r2SCAN+rVV10//rev-vdW-DF2 run on Si(CH₃)₃(N(C(CH₃)(NCH₃))(CH₃))(ads) → Si(CH₃)₂(N(C(CH₃)(NCH₃))(CH₃))(ads) + CH₃(ads) on Co(0001) (remark: not checked against measurements) finished: reaction energy (each species adsorbed separately) = -0.79 eV
r2SCAN+rVV10//rev-vdW-DF2 run on the reaction SiH3F* → SiH3* + F* on Ni/Si-terminated NiSi(010) (axes b < a < c) (remark: the same calculation in rev-vdW-DF2 missed its lab check) finished: activation barrier from the adsorbed reactant = 0.64 eV, energy of the transition state relative to the gas-phase reactant = -0.47 eV
DFT-r2SCAN run on amorphous InZnO_x (In/Zn = 2/1), H atom (neighbours Zn at 1.65 Å (which has 4 O); nearest O at 2.48 and 2.65 Å; H at 1.49 Å) at two interstitial H from a split H2 (charge 0; as one H on metal and a hydroxyl; the metals nearest to either H are Zn at 1.6 Å, Zn at 2.4 Å, In at 2.5 Å, Zn at 2.6 Å and In at 2.7 Å) (remark: such values missed their lab check, which had only other elements; a learned potential made the glass) finished: quadrupole coupling C_Q of ²H = 0.042 MHz, field-gradient asymmetry η = 0.34
HSE06 ΔSCF on r2SCAN+rVV10 geometries run on 2×1-reconstructed Ge(100) slab with both atoms of every dimer singly Cl-terminated, C atom (in C8H24HfN4; bonded to 3 H and N; C-N 1.48 Å; one of 2 alike) of reacted Hf(NMe2)4 (turned into C8H24ClHfN4 (with Cl from the slab, on Ge)), at a coverage of 0.78/nm² (remark: not checked against measurements; other products may be lower) finished: core-level C 1s binding-energy shift (relative to C bonded to 3 H and N in gaseous Hf(NMe2)4, a mean over 8 such atoms) = -0.27 eV
PBEsol on HSE06 geometries run on rutile SnO₂, Cd atom occupying a Sn lattice site (Cd_Sn), charge 0, spin 1, about D2h symmetry, nucleus: Sn with 6 O at 2.06 Å, 7.07 Å from the atom with the most spin, mean of 2 alike finished: net spin on the atom (in its Voronoi cell) = 0.002 electrons
DFT-r2SCAN run on amorphous InGaO_x (In/Ga = 1/2), In atom (bonded to 6 O; to 5 O without the defect; 3.38 Å from the defect) at an O vacancy with one H 3.6 Å away (charge -1; as H on metal; the missing O was bonded to 1 In and 2 Ga; the metals nearest to the vacant site are In at 1.5 Å, Ga at 1.7 Å, In at 2.5 Å, Ga at 3.0 Å and Ga at 3.3 Å) (remark: such values missed their lab check, which had only other elements; a learned potential made the glass; metals trap two of the electrons, and in HSE06 such forms are almost never as stable as charge +1) finished: quadrupole coupling C_Q of ¹¹⁵In = 153 MHz, field-gradient asymmetry η = 0.45
r2SCAN+rVV10 run on amorphous SrTiO3, reaction Ti-O + HF → Ti-F + H-O of one molecule with one Ti-O bond, at one 1.79 Å bond picked for a low transition state, with the attacked Ti bonded to 5 O, and the leaving O to 2 Ti and 1 Sr at angles of 106° and 157° to the bond (remark: a learned potential made the glass; other bonds change too; the molecule falls apart with no barrier; the attacked bond doesn't fully break) finished: zero-point correction to the reaction energy (from the free gas and the empty glass) = 0.10 eV
DFT-HSE06 run on N dangling bond (backed by two Si) with Se in place of the N near the interface of nitrided SiO2 on Si(110), 0.2 Å deep in Si, measured from interface 2 (remark: one site in one model) finished: net spin moment (charge state 0) = 0.00 μB, length of the Se atom's shortest bond, to Si (charge state 0) = 2.215 Å, intrinsic atomic orbital (IAO) charge of the Se atom (charge state 0) = -0.30 e
PBE0-D3(BJ)/SMD//B3LYP-D4 run on the aqueous oxidation of the In-Sb bond of In(OH)2(H2O)-SbH2 (a cluster model of InSb) by Br2, 3 further explicit waters, etchant at 1 mol/L, multistep oxidation (remark: this method missed its lab check; no saddle was found, so a constrained structure stands in for it; includes the metal's uptake of water; the metal may hold too few waters) finished: Gibbs energy of the first transition state relative to the separated reactants (Sb-Br forms and Br-Br breaks, 25 °C) = 9.9 kJ/mol
r2SCAN+rVV10 run on La₂Si₂O₇ glass, reaction La-O + HBr → La-Br + H-O of one molecule with one La-O bond, minimum over the sampled bonds of this type (remark: this method missed its lab check on reaction energies; a learned potential made the glass; the search is unsure in glasses with a metal; the attacked bond doesn't fully break) finished: reaction energy (from the free gas and the empty glass, negative if favourable) = -1.97 eV
r2SCAN on r2SCAN+rVV10 geometries run on borophosphosilicate glass with a 3:2:14 molar ratio of boron to phosphorus to silicon (model composition Si₂₈B₆P₄O₇₅), reaction Si-O + HBr → Si-Br + H-O of one molecule with one Si-O bond, for cleavage of one 1.62 Å bond selected for a low transition-state energy, where the attacked Si has 4 O neighbors and the departing O has 2 Si neighbors, with an Si–O–Si angle of 137° (remark: barely checked against measurements; the glass is a bond-switching model; probably about 0.2 eV too low, to judge by coupled cluster on molecules) finished: transition-state energy (relative to the free gas and the empty glass) = 1.21 eV, activation barrier (from the molecule's lowest state beside the bond) = 1.30 eV
HSE06 ΔSCF on r2SCAN+rVV10 geometries run on hydroxylated monoclinic HfO2(-111), with 2.3 terminal OH and 2.3 bridging OH per nm², C atom (in C8H10O2Ru; bonded to 3 H and C; one of 2 alike) of the adsorbed product of the step Ru(dmbd)(CO)3 → Ru(dmbd)(CO)2* + CO (dmbd = 2,3-dimethylbutadiene), coverage 0.76 per nm² (remark: not checked against measurements; the product may have lower forms) finished: core-level C 1s binding-energy shift (relative to C bonded to 3 H and C in gaseous Ru(dmbd)(CO)3) = -1.13 eV